Computed values

r2SCAN-D4//ωB97X-D3(BJ) predicts that the gas-phase dissociative ionization e⁻ + RhH(OAc)2 → Rh(OAc)2 + H⁺ + 2 e⁻ (remark: not checked against measurements) has a thermochemical onset at 0 K of 16.30 eV.
rev-vdW-DF2 predicts that the dissociation of adsorbed Mo(OH) into adsorbed MoO and H on Mo(111) has an O–H distance in the transition state, breaking bond of 1.37 Å, a magnitude of the imaginary vibrational wavenumber at the saddle point, slab kept rigid of 1443 1/cm, a net atomic Bader charges summed over the adsorbate in the transition state of -0.59 e and a ΔZPE‡ (forward) of -0.20 eV.
r2SCAN+rVV10 gives Ru_4 on clean TiC(100) (most stable three-dimensional or standing geometry) (remark: its magnetic state differs between methods) a min. d(Ru–Ru), intracluster of 2.32 Å, a distance to the nearest surface C atom of 1.92 Å, a qB(cluster) of 0.01 e, a net Hirshfeld spin moment of the cluster of 5.8 μ_B and a cluster–substrate binding energy excluding the relaxation of the detached cluster (positive = bound) of 8.65 eV.
r2SCAN+rVV10 gives the reaction O-SiH2I* + H2O → O-SiH2(OH)* + HI (co-reactant's ligand exchange; following O-H* + SiH2I2 → O-SiH2I* + HI; the grafted Si is bonded to one O of the surface) on OH-covered a-SiO₂ with 4.1 OH nm⁻² (1.45 nm² supercell) (remark: one patch of a glass that a learned potential made) a net Bader charge of the reacting Si atom at the saddle point of 2.91 e and a net Bader charge of the reacting I atom at the saddle point of -0.59 e.
PBE0-D3(BJ) predicts that the gas-phase reaction WF2Cl4 → WFCl4 + F has a bond strength as the dissociation enthalpy at T = 298 K of 373.4 kJ/mol and a reaction entropy change at 298 K, 1 bar of 159 J/(mol K).
RPBE + dilute-defect thermodynamics gives V_Al in Al₈Mo₃ (space group No. 12) (mult. 4, site sym. m, lowest such form obtained, beta = 101°) (remark: the same calculation in r2SCAN missed its lab check on diffusion in compounds) an effective formation energy at 300 °C in the stoichiometric crystal of 1.92 eV, an effective formation energy at 300 °C with 0.2 at.% excess Al of 2.43 eV and an effective formation energy at 300 °C with 0.2 at.% excess Mo of 1.48 eV.
r2SCAN+rVV10 predicts that the reaction SiH3Cl → SiH3* + Cl* (opening one of the surface's Si-Si bonds) on Si(100) (2×1) reconstructed surface with every dimer atom capped by one Cl (surface cell area 1.18 nm²) has a length of the new Si-Si bond in the product of 2.36 Å and a r(Cl–Si) for the bond formed, product structure of 2.07 Å.
r2SCAN gives a Zn atom (bonded to 5 O; 2.93 Å from the defect) at interstitial H (charge -1; as H on metal; nearest metals Ga at 1.6 Å, In at 2.9 Å, Zn at 2.9 Å, In at 3.1 Å and Zn at 3.1 Å) in low-density non-crystalline InGaZnO₄ (mass density 4.75 g/cm³) (remark: such values missed their lab check; a learned potential made the glass; the structure isn't a minimum in HSE06; usually not the lowest form at this charge; includes a lasting rearrangement of the glass) a C_Q(⁶⁷Zn) of 17.0 MHz and an EFG asymmetry parameter η of 0.28.
r2SCAN+rVV10 gives the tetragonal (P42/nmc) phase of Hf₀.₅Zr₀.₅O₂ doped with Yb on 6.25% of cation sites, with 1.56% of the O sites vacant for charge compensation (fully relaxed Hf₁₅Zr₁₅Yb₂O₆₃ supercell, one special quasi-random structure) a Z*(Yb), mean of 3.94 e, a Z*(Hf), mean of 5.28 e, a Z*(Zr), mean of 5.39 e and a Z*(O), mean of -2.67 e.
HSE06 on r2SCAN+rVV10 geometries predicts that 2H-MoS₂ (P63/mmc) with 12.5% of the Mo atoms replaced by Ta (2.3×10²¹ cm⁻³) (layered bulk, neutral dopants in a periodic supercell, undoped r2SCAN+rVV10 lattice parameters, without SOC) (remark: this method missed its lab check) has a calculated band-gap change ΔEg for jellium hole doping of the pure host to the same carrier concentration of -0.072 eV, an optical effective mass m*_opt of the dopant-free host with as many holes and a uniform neutralizing background of 0.862 m0 and an unscreened plasma energy of the undoped host at the same hole concentration with a jellium background of 1.92 eV.
RPBE ΔSCF on r2SCAN+rVV10 geometries gives an F atom (bonded to C) of intact adsorbed CF on clean NiSi(010) slab (Miller indices referred to the Pnma cell with b shortest) (areal coverage of 0.89 per square nanometer) (remark: not checked against measurements; the thin slab distorts; the surface is metastable, as it has a lower form; a bond of the surface opens) a chemical shift of the fluorine 1s binding energy relative to fluorine bonded to hydrogen in HF vapour, corrected by adding the work function of the adsorbate-free surface of -4.72 eV.
RPBE//r2SCAN+rVV10 gives the reaction Hf* + 4 F* + 4 HCl(g) → Hf vacancy + HfCl4(g) + 4 HF(g) at a top Hf atom (originally bonded to 5 F and 1 O) on amorphous HfO2 with 6.7 F per nm² (1.19 nm² cell) (remark: r2SCAN+rVV10 missed its lab check on which materials etch; one patch of a glass that a learned potential made; the surface is metastable, as it has a lower form) an overall ΔE per removed atom of 2.42 eV.
PBEsol predicts that (In + Sb)-doped rutile TiO₂ (8-f.u. cell, Ti sites substituted with 4 In and 4 Sb) (lowest-energy configuration found, zero stress, space group P-421m, axes of the ideal rutile cell with a ≤ b) (remark: the same calculation in PBEsol on the r2SCAN+rVV10 structure missed its lab check; the gap is narrow, which makes responses unsure) has an ion-clamped dielectric constant in the a direction of 4.78, an ε∞ along b of 4.78 and an ε∞ (E ∥ c) of 5.01.
transition-state theory on optB88-vdW//r2SCAN+rVV10 predicts that bis(ethylcyclopentadienyl)ruthenium adsorbed on a full inhibitor layer of 1-hexyne (bound by BuCCH → C6H9* + ½ H2; 5.6 per nm²), less one molecule per cell, on clean TiN(100) surface (surface cell area 1.78 nm²) (remark: not checked against measurements; its electronic state is in doubt; with estimated vibrations) has an Arrhenius E_des for intact molecular desorption at 250 °C of 0.78 eV, a log10[k_des,mol (s⁻¹)] at 150 °C of 9.0, a log10[k_des,mol (s⁻¹)] at 250 °C of 10.8 and a log10[k_des,mol (s⁻¹)] at 350 °C of 11.9.
r2SCAN + a Boltzmann size-effect model gives Al6Re (space group Cmcm) ((110) top surface, current in that plane and perpendicular to [1-10], single crystal with fully diffuse surfaces) (remark: not checked against measurements; its bulk resistivity comes from a calculation that missed its lab check) a thin-film resistivity at 295 K and 5 nm thickness of 62.9 μΩ-cm, a thin-film resistivity at 295 K and 10 nm thickness of 52.4 μΩ-cm and a thin-film resistivity at 295 K and 20 nm thickness of 46.9 μΩ-cm.
ωB97M(2)//PBE0-D3(BJ) predicts that the gas-phase reaction B(OEt)3 → BH(OEt)2 + MeCHO (remark: not checked against measurements) has a ΔH‡ (298 K), one step of 288.5 kJ/mol.